Simulation summary

Q: What does PBEsol ΔSCF on r2SCAN+rVV10 geometries give for a C atom (in CO; bonded to O, and to Ni of the surface) of reacted Cr(CO)6 (split into C5CrO5 (on Al and Ni) and CO (on Ni)) on clean NiAl(110) surface (adsorption density 1.08 nm⁻²) (remark: its lab check passed, but had no case like this; other products may be lower)?
A: The C 1s BE (vs. E_F, one-point calibration to experiment) is 286.18 eV.

Q: What does B2GP-PLYP-D3(BJ)//ωB97X-D3(BJ) give for the gas-phase EI fragmentation pathway InH3(OH2) + e⁻ → InH2(OH2) + H⁺ + 2e⁻ (remark: not checked against measurements)?
A: The 0 K thermochemical limit for the reaction is 16.61 eV.

Task: estimate the r2SCAN+rVV10 result for the reaction O-SiMe3* + H2O2 → O-SiMe2(OMe)* + H2O (oxidant's insertion; following O-H* + SiMe3(NMe2) → O-SiMe3* + HNMe2; the grafted Si is bonded to one O of the surface) on α-cristobalite SiO2(101) with 4.9 Q3 silanols (single Si-OH) per nm² (1.63 nm² simulation cell) (remark: not checked against measurements).
Answer: binding energy before reaction (negative if bound) -0.74 eV, reaction energy from separated reactants to separated products -3.61 eV, energy of the separated products relative to the separated reactants, at the best site found -3.82 eV, reaction energy ΔE, separated reactants → adsorbed products (before desorption) -4.32 eV and ΔE_des of the gaseous product 0.72 eV

Task: estimate the ωB97M-V//ωB97X-D3(BJ) result for gaseous Mo(OAc)3⁺ (triplet, cation of: tris(acetato)molybdenum) (remark: the singlet is spin-contaminated, so the true gap is probably about twice this).
Answer: singlet energy relative to the triplet (without ZPE) 0.37 eV

Q: What does LAK ΔSCF on r2SCAN geometries give for a Ga atom (with a share of the trapped electrons; neighbours O at 1.88, 1.91 and 2.07 Å; nearest metal In at 2.81 Å; 1.28 Å from the defect) at an O vacancy (charge 0; the missing O was bonded to 1 In and 3 Ga; nearest metals Ga at 1.3 Å, In at 2.2 Å, Ga at 2.4 Å, Ga at 3.0 Å and In at 3.5 Å) in amorphous In-Ga oxide (In:Ga = 1:5) (remark: not checked against measurements; a learned potential made the glass)?
A: The ΔBE(Ga 2p) relative to the Ga mean in the defect-free film is -0.51 eV.

Q: What does transition-state theory on rev-vdW-DF2//r2SCAN+rVV10 give for RuO4 adsorbed on β-Si3N4(0001) with 6.0 OH and 6.0 NH per nm² (1.50 nm² cell) (remark: not checked against measurements; the slab has a lower form)?
A: The base-10 logarithm of the rate constant for desorption of the intact molecule in s⁻¹ at 150 °C is 12.8.

Task: estimate the LC-ωPBE-D3(BJ)/SMD//B3LYP-D4 with no outer waters and a literature proton hydration energy result for the aqueous half-reaction [MoOF4(H2O)]⁻ + e⁻ ⇌ [MoF4(OH)2]²⁻ (remark: the same calculation in ωB97M-V/SMD missed its lab check; the method's mean absolute error on like measurements is 0.44 V).
Answer: E° vs SHE -0.77 V

Task: estimate the HSE06 result for a Si atom (bonded to 3 O at 1.60 to 1.64 Å and 1 C at 1.88 Å; 1.3 Å into the amorphous SiO2 from the interface at the C face (000-1) of 4H-SiC) in a stack of SiO2/4H-SiC (polar faces, model 3) (remark: one small model of the interface).
Answer: q_IAO(Si) in the ground state 1.65 e

Task: estimate the RPBE//rev-vdW-DF2 result for phosphorus adatom layer on the silicon-terminated CoSi2(111) surface (periodic surface cell of 1.12 square nanometres) (remark: not checked against measurements).
Answer: mean energy of formation per adsorbate from PH3(g) and H2(g) at 0.9 per nm² -0.35 eV, mean energy of formation per adsorbate from PH3(g) and H2(g) at 2.7 per nm² -0.48 eV, mean energy of formation per adsorbate from PH3(g) and H2(g) at 5.4 per nm² -0.47 eV, mean energy of formation per adsorbate from PH3(g) and H2(g) at 8.1 per nm² -0.40 eV, mean energy of formation per adsorbate from PH3(g) and H2(g) at 10.8 per nm² -0.27 eV and mean energy of formation per adsorbate from PH3(g) and H2(g) at 13.5 per nm² -0.17 eV

Q: What does RPBE on r2SCAN+rVV10 geometries give for one rhenium atom on free-standing graphene with a six-atom hole (one ring) whose 6 rim atoms are replaced by oxygen (remark: not checked against measurements)?
A: The trans-sheet penetration energy barrier measured from the as-landed position is 0.87 eV.

Q: What does scalar-relativistic ωB97M-V give for an isolated pair of neutral K and Ag atoms (lowest electronic state found, relative to the separate atoms) (remark: not checked against measurements)?
A: The interaction energy at a separation of 2 Å is 1.563 eV, the interaction energy at a separation of 2.2 Å is 0.026 eV and the interaction energy at a separation of 2.4 Å is -0.810 eV.

Task: estimate the HISS + one-dimensional multiphonon theory with HSE06 coupling result for the Ag_Si defect in 4H-SiC (Si_h site, net magnetic moment 2 μB when the charge is +1 and 3 μB when it is 0) (remark: such values missed their lab check badly, and real capture can be far faster).
Answer: hole trapping cross-section at 300 K, direct multiphonon mechanism, trap charge 0 before capture 5.4e-15 cm²